Formula  Space group  Functional  Shear modulus [GPa]  Young's modulus [GPa]
hexagonal Rh3Sn2Ge  P-6  r2SCAN  63  166